Simulation summary

Q: What does PBE+SOC give for a thin film exposing the (001) face of WSi2 (roughly 12 angstroms thick)?
A: The work function Φ is 4.53 eV.